Calculated properties

Compound & Theory & Remark & Excess energy of Au on a substitutional site over the most favorable Au configuration there [eV] & Relative energy of the substitutional Au–vacancy pair on Cu sites, referenced to the most stable Au state there [eV] \\
\hline
Au diffusion along the Σ11 (113)[1-10] symmetric tilt grain boundary in fcc Cu & DFT-r2SCAN & this method missed its lab check & 0.00 & 0.81 \\